{"formula": "La3Rh4Sn2", "sg": "C2/m, #12", "xc": "r2SCAN meta-GGA", "average Bader volume of La [Å³]": 22.3, "average Bader volume of Rh [Å³]": 22.8, "average Bader volume of Sn [Å³]": 23.6}
{"formula": "Ca6RhPd5", "sg": "Cmmm, #65", "xc": "r2SCAN meta-GGA", "average Bader volume of Ca [Å³]": 13.3, "average Bader volume of Rh [Å³]": 29.5, "average Bader volume of Pd [Å³]": 28.8}
{"formula": "La3BC2Br2", "sg": "Pnma", "xc": "r2SCAN meta-GGA", "average Bader volume of La [Å³]": 22.6, "average Bader volume of B [Å³]": 8.6, "average Bader volume of C [Å³]": 19.0, "average Bader volume of Br [Å³]": 32.0}
{"formula": "Tl3Pu2ZrTe6", "sg": "C2/m, #12", "xc": "r2SCAN+rVV10", "average Bader volume of Tl [Å³]": 31.7, "average Bader volume of Pu [Å³]": 23.7, "average Bader volume of Zr [Å³]": 16.3, "average Bader volume of Te [Å³]": 41.2}
{"formula": "TmCrB4", "sg": "Pbam, #55", "xc": "r2SCAN meta-GGA", "average Bader volume of Tm [Å³]": 12.4, "average Bader volume of Cr [Å³]": 9.3, "average Bader volume of B [Å³]": 8.9}
{"formula": "NiRhZn4", "sg": "C2/m", "xc": "r2SCAN meta-GGA", "average Bader volume of Ni [Å³]": 12.8, "average Bader volume of Rh [Å³]": 17.1, "average Bader volume of Zn [Å³]": 11.9}
{"formula": "RuBrCl6", "sg": "C2/c, #15", "xc": "r2SCAN+rVV10", "average Bader volume of Ru [Å³]": 12.0, "average Bader volume of Br [Å³]": 28.2, "average Bader volume of Cl [Å³]": 28.3}
{"formula": "Sr3Rh4Si4", "sg": "Immm, #71", "xc": "r2SCAN meta-GGA", "average Bader volume of Sr [Å³]": 17.6, "average Bader volume of Rh [Å³]": 23.5, "average Bader volume of Si [Å³]": 18.0}
{"formula": "monoclinic AlNbO4", "sg": "C2/m, #12", "xc": "r2SCAN meta-GGA", "average Bader volume of Al [Å³]": 3.3, "average Bader volume of Nb [Å³]": 9.7, "average Bader volume of O [Å³]": 14.3}
{"formula": "C4H14F6N8S2Si", "sg": "P-1, #2", "xc": "r2SCAN+rVV10", "average Bader volume of Si [Å³]": 2.3, "average Bader volume of C [Å³]": 5.5, "average Bader volume of N [Å³]": 14.9, "average Bader volume of H [Å³]": 2.6, "average Bader volume of S [Å³]": 29.4, "average Bader volume of F [Å³]": 14.6}
{"formula": "Ca2Pd4GaAs3", "sg": "P-4m2, #115", "xc": "r2SCAN meta-GGA", "average Bader volume of Ca [Å³]": 13.9, "average Bader volume of Pd [Å³]": 20.4, "average Bader volume of Ga [Å³]": 16.1, "average Bader volume of As [Å³]": 20.9}
{"formula": "BaSc2Se4", "sg": "Cmcm", "xc": "r2SCAN+rVV10", "average Bader volume of Ba [Å³]": 25.6, "average Bader volume of Sc [Å³]": 11.0, "average Bader volume of Se [Å³]": 32.9}
{"formula": "Mg14InSn", "sg": "P4/mmm", "xc": "r2SCAN meta-GGA", "average Bader volume of Mg [Å³]": 17.5, "average Bader volume of In [Å³]": 58.4, "average Bader volume of Sn [Å³]": 56.1}
{"formula": "MoRu2", "sg": "P6_3/mmc, #194", "xc": "r2SCAN meta-GGA", "average Bader volume of Mo [Å³]": 14.9, "average Bader volume of Ru [Å³]": 14.7}
{"formula": "PbHg4F10", "sg": "I4/m, #87", "xc": "r2SCAN meta-GGA", "average Bader volume of Pb [Å³]": 19.7, "average Bader volume of Hg [Å³]": 17.5, "average Bader volume of F [Å³]": 13.1}
{"formula": "CaYCuSi3", "sg": "Fmmm", "xc": "r2SCAN meta-GGA", "average Bader volume of Ca [Å³]": 13.4, "average Bader volume of Y [Å³]": 16.1, "average Bader volume of Cu [Å³]": 18.8, "average Bader volume of Si [Å³]": 22.4}
{"formula": "MnFeRh14", "sg": "P4/mmm", "xc": "r2SCAN meta-GGA", "average Bader volume of Mn [Å³]": 9.8, "average Bader volume of Fe [Å³]": 10.0, "average Bader volume of Rh [Å³]": 14.2}
{"formula": "Ir2VGa", "sg": "P4/mmm, #123", "xc": "r2SCAN meta-GGA", "average Bader volume of Ir [Å³]": 18.1, "average Bader volume of V [Å³]": 9.0, "average Bader volume of Ga [Å³]": 10.1}
{"formula": "Zr5Si4", "sg": "P41212", "xc": "r2SCAN meta-GGA", "average Bader volume of Zr [Å³]": 15.3, "average Bader volume of Si [Å³]": 22.5}
{"formula": "Ta2Nb5Mo4", "sg": "C2/m, #12", "xc": "r2SCAN meta-GGA", "average Bader volume of Ta [Å³]": 16.6, "average Bader volume of Nb [Å³]": 16.1, "average Bader volume of Mo [Å³]": 18.4}
{"formula": "Gd2GeO5", "sg": "Pnma, #62", "xc": "r2SCAN meta-GGA", "average Bader volume of Gd [Å³]": 14.5, "average Bader volume of Ge [Å³]": 7.4, "average Bader volume of O [Å³]": 14.5}
{"formula": "NiRuSbO6", "sg": "P-31c, #163", "xc": "r2SCAN+U", "average Bader volume of Ni [Å³]": 9.4, "average Bader volume of Ru [Å³]": 9.8, "average Bader volume of Sb [Å³]": 9.0, "average Bader volume of O [Å³]": 11.9}
{"formula": "Ba2BiBr", "sg": "R-3m, #166", "xc": "r2SCAN+rVV10", "average Bader volume of Ba [Å³]": 31.7, "average Bader volume of Bi [Å³]": 61.2, "average Bader volume of Br [Å³]": 44.7}
{"formula": "Sr2Pd5Pt5", "sg": "Pmmm, #47", "xc": "r2SCAN meta-GGA", "average Bader volume of Sr [Å³]": 17.2, "average Bader volume of Pd [Å³]": 17.2, "average Bader volume of Pt [Å³]": 20.4}
{"formula": "Na2CuAuBr6", "sg": "P1, #1", "xc": "r2SCAN+rVV10", "average Bader volume of Na [Å³]": 10.1, "average Bader volume of Cu [Å³]": 13.2, "average Bader volume of Au [Å³]": 21.0, "average Bader volume of Br [Å³]": 36.2}
{"formula": "Pt8InGa2", "sg": "C2/m", "xc": "r2SCAN meta-GGA", "average Bader volume of Pt [Å³]": 17.3, "average Bader volume of In [Å³]": 13.5, "average Bader volume of Ga [Å³]": 10.0}
{"formula": "NiAuF6", "sg": "C2/c", "xc": "r2SCAN+U", "average Bader volume of Ni [Å³]": 8.5, "average Bader volume of Au [Å³]": 13.1, "average Bader volume of F [Å³]": 12.7}
{"formula": "La2TiPt3Ge4", "sg": "P-4m2, #115", "xc": "r2SCAN meta-GGA", "average Bader volume of La [Å³]": 21.3, "average Bader volume of Ti [Å³]": 11.9, "average Bader volume of Pt [Å³]": 24.0, "average Bader volume of Ge [Å³]": 17.7}
{"formula": "Ca2YNpN4", "sg": "P2/m", "xc": "r2SCAN meta-GGA", "average Bader volume of Ca [Å³]": 12.4, "average Bader volume of Y [Å³]": 12.9, "average Bader volume of Np [Å³]": 16.2, "average Bader volume of N [Å³]": 16.2}
{"formula": "Y5Ag", "sg": "C2/m, #12", "xc": "r2SCAN meta-GGA", "average Bader volume of Y [Å³]": 28.3, "average Bader volume of Ag [Å³]": 35.7}
{"formula": "Ca3Pd3Cu", "sg": "Cmcm", "xc": "r2SCAN meta-GGA", "average Bader volume of Ca [Å³]": 14.6, "average Bader volume of Pd [Å³]": 28.9, "average Bader volume of Cu [Å³]": 19.9}
{"formula": "RbLaHgS3", "sg": "Cmcm, #63", "xc": "r2SCAN+rVV10", "average Bader volume of Rb [Å³]": 28.3, "average Bader volume of La [Å³]": 20.9, "average Bader volume of Hg [Å³]": 23.4, "average Bader volume of S [Å³]": 33.0}